DFT results

Task: estimate the LAK on r2SCAN geometries result for an In atom (bonded to 5 O at 2.14 to 2.20 Å) in InGaZnO4 quenched into the amorphous state at 270 K ps⁻¹ (no defects, quench #2) (remark: such values missed their lab check, which had only other elements; a learned potential made the glass).
Answer: QCC C_Q for In-115 293 MHz

Task: estimate the HISS result for near-interface oxygen vacancy in a-HfO2/a-InGaZnO4 (layer: amorphous InGaZnO4, distance from interface 1: 2.7 Å, bonded atoms: 1 Ga + 1 In + 1 Zn) (remark: one site in one model; one charge is only metastable; the glass itself may hold the carrier; a lower structure may be missing; the same calculation in HSE06 missed its lab check).
Answer: ε(+2/+1) − E_VBM, a-InGaZnO4 3.66 eV

Task: estimate the PBE0-D3(BJ)//ωB97X-D3(BJ) result for the gas-phase ion-pair formation e⁻ + CoH2Cl → CoH2⁺ (rearranged) + Cl⁻ + e⁻ (remark: not checked against measurements; a ground state's spin is unsure; a species has a lower, rearranged form).
Answer: thermochemical onset at 0 K 6.03 eV

Q: What does r2SCAN + a Boltzmann size-effect model give for half-Heusler MgNiSb [F-43m] (averaged over orientations, single crystal with fully diffuse surfaces) (remark: not checked against measurements; its bulk resistivity comes from a calculation that missed its lab check)?
A: The thin-film resistivity at 295 K and 5 nm thickness is 18.6 μΩ cm, the thin-film resistivity at 295 K and 10 nm thickness is 13.7 μΩ cm, the thin-film resistivity at 295 K and 20 nm thickness is 11.1 μΩ cm and the thin-film resistivity at 295 K and 50 nm thickness is 9.50 μΩ cm.

Q: What does DD-RSH-CAM give for a La dopant on a Si site in zircon (ZrSiO4) (remark: a charge may not be stable; this method missed its lab check on levels)?
A: The ZPL (e⁻ capture at q = 0) is 4.83 eV, the Franck–Condon relaxation energy on electron trapping by the 0 charge state is 1.70 eV, the average phonon energy ⟨ħω⟩ for electron trapping at a defect of charge 0 is 92 meV, the classical activation energy for non-radiative electron capture by a centre of charge 0 is 1.44 eV, the luminescence band maximum for radiative capture of an electron by the defect with charge 0 is 3.13 eV and the emission FWHM at room temperature for electron capture in charge state 0 is 0.96 eV.

Q: What does ωB97M-V/SMD//B3LYP-D4 give for the aqueous cleavage of the Si-Si bond of SiH(OH)-Si on an edge of a ten-atom cage cut from silicon and capped with H, as on a (100) face (a cluster model of silicon) by HF (3 further explicit waters, etchant at 1 mol/L, associative path) (remark: this method missed its lab check)?
A: The gas-phase electronic contribution to ΔG‡ at 25 °C is 48.2 kJ mol⁻¹, the implicit solvation term in ΔG‡ (25 °C) is -39.4 kJ mol⁻¹, the vibrational zero-point term in the activation Gibbs energy at T = 25 °C is 6.5 kJ mol⁻¹, the finite-temperature enthalpy correction to the Gibbs free energy barrier (without ZPVE) at 25 °C is 0.9 kJ mol⁻¹ and the contribution of the entropy of activation to ΔG‡ at 25 °C (−TΔS‡) is 50.4 kJ mol⁻¹.

Q: What does scalar-relativistic ωB97M-V give for an isolated pair of neutral P and Rb atoms (lowest electronic state found, spin-unrestricted) (remark: unlike r2SCAN's)?
A: The number of excess majority-spin electrons at a distance of 0.5 Å is 2, the number of excess majority-spin electrons at a distance of 0.6 Å is 0.00 and the number of excess majority-spin electrons at a distance of 2.2 Å is 0.00.

Q: What does r²SCAN give for polar orthorhombic Hf0.5Zr0.5O2 (space group 29) with a cation-site Ce fraction of 6.25% (coherent with the (111) plane of the polar phase at -3% biaxial strain, in its own most stable orientation, one SQS supercell (Hf15Zr15Ce2O64)) (remark: not checked against measurements)?
A: The energy relative to the polar orthorhombic Pca2_1 film is -0.7 meV per formula unit.

Task: estimate the PBEsol ΔSCF on r2SCAN+rVV10 geometries result for a Cl atom (bonded to Si and Co of the surface) of reacted HfCl4 (split into Cl3Hf (on Co and Si) and Cl (on Co and Si)) on clean CoSi2(111) surface with Si–Co–Si trilayer termination (adsorbed at an areal density of 0.91/nm²) (remark: not checked against measurements; other products may be lower).
Answer: Cl 2p3/2 binding energy shift relative to Cl bonded to Hf in gas-phase HfCl4 (work function of the adsorbate-free surface added) -2.02 eV

Task: estimate the r²SCAN result for As on Si's site in β-Si3N4 [P63/m] (charge +1).
Answer: distance of the arsenic atom from its nominal lattice position 0.02 Å

Task: estimate the HSE06 result for an As dopant on an O site in monoclinic Ga2O3 (O site type: 4 × Ga at mean 2.01 Å, spin polarization 0 μB at q = +3 and 1 μB at q = +2, metastable minimum used for q = +2) (remark: it has rearranged away from the named sites; one charge is never the lowest (negative U); the host also self-traps holes; such values missed their lab check).
Answer: luminescence band width at 0 K for capture of a hole by the defect with charge +2 0.61 eV

Task: estimate the ωB97M-V/SMD//B3LYP-D4 with 12 explicit outer waters plus a DLPNO-CCSD(T) correction found without them result for the aqueous equilibrium [Al(NH2OH)(H2O)5]³⁺ ⇌ [Al(NH2OH)(OH)(H2O)4]²⁺ + H⁺ (ligand, in any protonation state: hydroxylamine) (remark: the same calculation in ωB97M-V/SMD missed its lab check; the method's mean absolute error on like measurements is 1.9 log units).
Answer: pKa value at 25 °C 6.1

Task: estimate the PBE0-D3(BJ) on r2SCAN+rVV10 geometries result for the reaction B-N + H2O → B-OH + H-N of one molecule with one B-N bond in Si₂₈B₂₄N₅₄C₈H₁₀ model of amorphous SiBCN with 8 at.% hydrogen (selected typical bond: 1.51 Å, target B coordination: 2 N and 1 C, leaving N coordination: 1 B and 2 Si, angles to the bond at that N: 124°, 140°) (remark: the glass is a bond-switching model; this glass's gap and easiest reactions may be those of defects).
Answer: computed Γ-point band gap of the cell before the molecule is introduced 3.82 eV, computed Eg(Γ) of the cell in the reactant complex 3.82 eV, computed electronic gap of the cell at k = 0 in the transition state (TS) 3.83 eV and computed Γ-point electronic gap of the cell in the reaction's final state 3.82 eV

Task: estimate the scalar-relativistic r2SCAN result for the isolated neutral He–Fe diatomic system (lowest-energy electronic state found).
Answer: E_HOMO at R = 0.25 Å -5.09 eV, E_HOMO at R = 0.3 Å -5.13 eV, E_HOMO at R = 0.35 Å -5.22 eV, E_HOMO at R = 0.4 Å -5.34 eV, E_HOMO at R = 0.45 Å -5.46 eV and E_HOMO at R = 0.5 Å -5.53 eV

Q: What does B2GP-PLYP-D3(BJ)//ωB97X-D3(BJ) give for the removal of one chlorine atom from an isolated InCl2(OCH2CF3) molecule to leave InCl(OCH2CF3) (remark: not checked against measurements)?
A: The bond dissociation energy (BDE) at 0 K is 3.69 eV.

Task: estimate the rev-vdW-DF2 result for the band of the Si-N stretch of NH2 bonded to Si (mixed with the motion of the slab's own bonds; 7 modes per cell) on (101)-oriented alpha-cristobalite SiO2 with 4.9 surface NH2 sites per nm² (in-plane cell area of 1.6 nm²) (remark: not checked against measurements; one of several forms of this termination).
Answer: absolute IR intensity A per cell (E-field perpendicular to the surface) 0.7 km/mol

Q: What does PBE0-D3(BJ)//ωB97X-D3(BJ) give for the gas-phase dissociative ionization e⁻ + Zr(MeCp)2Me(OMe) → Zr(MeCp)2(OMe) + CH3⁺ + 2 e⁻ (remark: not checked against measurements)?
A: The thermochemical onset at 0 K is 12.40 eV.

Q: What does scalar-relativistic PBE0 give for the isolated neutral Ga–Y diatomic system (lowest electronic state found, relative to the separated-atom limit) (remark: not checked against measurements)?
A: The interaction potential at an internuclear distance of 2.2 Å is 0.057 eV and the interaction potential at an internuclear distance of 2.4 Å is -0.970 eV.

Q: What does one-shot HSE06 on r2SCAN+rVV10 orbitals and geometries give for a slab model of the orthorhombic Pca21 HfO2 (110) surface (free-standing, 8 cation layers) (bulk P along [001], NH3 surface density of 3 per 36 Å² on each of the two faces) (remark: not checked against measurements; some molecules are loosely bound and turn easily; sensitive to the arrangement of H)?
A: The ΔIP vs. bare film (bulk VBM reference, mean of both surfaces) is -0.81 eV.

Task: estimate the r2SCAN+rVV10 result for an m-Hf0.5Zr0.5O2 (011) slab in vacuum (P21/c, 8 cation layers) (Hf/Zr alternating plane by plane, after adsorption of 1 H2O per side per 38 Å² cell) (remark: not checked against measurements).
Answer: surface stress component parallel to the 5.11 Å lattice vector (positive = tensile) -1.81 N/m, diagonal component of the surface stress tensor perpendicular to the 5.11 Å lattice vector (tension taken as positive) 1.75 N/m and shear surface stress along the 5.11 Å cell edge (absolute value) 0.10 N/m

Task: estimate the ωB97M-V//PBE0-D3(BJ) result for the gas-phase reaction WOF4(py) → WOF4 + pyridine (py: pyridine) (remark: this method missed its lab check).
Answer: bond-breaking enthalpy at 298 K 113.8 kJ mol⁻¹, ΔG (298 K, 1 bar) 65 kJ mol⁻¹, ΔG (500 K, 1 bar) 29 kJ mol⁻¹ and ΔG (700 K, 1 bar) -5 kJ mol⁻¹

Q: What does scalar-relativistic r2SCAN give for the isolated neutral Br–Zr diatomic system (spin treatment: unrestricted, state: lowest found)?
A: The spin-squared expectation value ⟨S²⟩ at 2.2 Å is 1.43.

Task: estimate the GGA-PBEsol result for polar orthorhombic Hf0.5Zr0.5O2 (space group Pca2_1) with 3.12% of the cations replaced by Ge and 3.12% by Ti (stress-free, Hf15Zr15GeTiO64 SQS supercell, one configuration).
Answer: ⟨ε^S⟩, static relative permittivity 26.4, κ along the long axis a (static, fixed strain) 22.1, static dielectric constant along b at fixed strain 29.3 and static k value along the polar c axis at fixed strain 27.7

Q: What does r2SCAN + Kubo-Greenwood on PBEsol geometries give for randomly placed S atoms on N sites in HfN [Fm-3m] (2.9 per 100 lattice sites, or 6% of the N sites, atoms at rest, averaged over directions) (remark: not checked against measurements)?
A: The residual resistivity ρ0 is 9.4 μΩ cm and the residual electrical resistivity normalized by defect concentration is 3.3 μΩ cm per % of sites.

Task: estimate the r²SCAN result for C solute at the Σ5(210)[001] STGB in bcc Mo (solute concentration at the boundary of 1 atom/0.89 nm²) (remark: not checked against measurements).
Answer: E_seg^FS of an interstitial solute from bulk Mo, solute kept at its as-cleaved position (negative = bound) -2.21 eV

Q: What does B3LYP-D4/C-PCM give for the fourth intermediate in the aqueous cleavage of the Si-O bond of Si(NHSiH3)2(OH)-OSiH3 (a cluster model of silicon oxynitride) by acid hydrolysis with H3O⁺ (3 further explicit waters, etchant at 1 mol/L, associative path; at this point: adduct)?
A: The silicon–oxygen separation along the bond to the leaving group is 1.896 Å.

Task: estimate the LDA result for monoclinic (P21/c) Hf0.5Zr0.5O2 with Gd on 3.12% and Ga on 3.12% of cation sites and compensating vacancies on 1.56% of O sites (stress-free, Hf15Zr15GdGaO63 SQS supercell, one configuration) (remark: not checked against measurements).
Answer: shortest cell edge in the pseudocubic setting 5.077 Å, second-longest pseudocubic lattice parameter 5.158 Å and largest pseudocubic lattice parameter 5.235 Å

Q: What does HSE06 + Boltzmann transport with a constant relaxation time give for δ-Ga3Ni5 (r²SCAN meta-GGA geometry, axes labelled b, a, c from longest to shortest) (remark: the same calculation in r2SCAN missed its lab check on Hall coefficients for a constant mean free path; a component's sign depends on the scattering that is assumed)?
A: The 295 K ordinary Hall coeff. (low field, B along a, − for electrons, + for holes) is -0.269 ×10⁻¹⁰ m³/C, the ordinary RH at 295 K (H ∥ b, low-field limit, negative if electron-like) is -1.93 ×10⁻¹⁰ m³/C, the low-field ordinary RH (295 K, H ∥ c) is -0.048 ×10⁻¹⁰ m³/C and the orientationally averaged weak-field ordinary Hall coefficient at 295 K is -0.749 ×10⁻¹⁰ m³/C.

Q: What does r²SCAN give for the He–vacancy complex in Ir [Fm-3m, cubic] (remark: not checked against measurements)?
A: The log₁₀ cv for 50% He trapping at 100 °C (cv in vacancies per host atom) is -67.7, the log₁₀ cv for 50% He trapping at 400 °C (cv in vacancies per host atom) is -37.0 and the log₁₀ cv for 50% He trapping at 800 °C (cv in vacancies per host atom) is -22.7.

Task: estimate the ωB97M-V//ωB97X-D3(BJ) result for gaseous Hf(MeCp)(NMe2)⁻ (anion of: (dimethylamido)(methylcyclopentadienyl)hafnium).
Answer: multiplicity of the electronic ground state 2

Task: estimate the optB88-vdW//rev-vdW-DF2 result for the reaction CH3C(N)NH2* → CH3C(N)NH* + H* on Al/Co-terminated CoAl(110) (remark: not checked against measurements).
Answer: surface reaction energy ΔE, each adsorbate in its own cell -0.31 eV

Q: What does rev-vdW-DF2 with HSE06 band edges give for Pt on Si's site in GeSi3 [P-4m2] (an ordered alloy, on the 1c site with 4 Si neighbours at a mean 2.36 Å, with the pure elements as reservoirs) (remark: not checked against measurements)?
A: The E_form (EF at midgap) is 0.25 eV and the preferred defect charge q with the electron chemical potential at mid-gap is 0.00 e.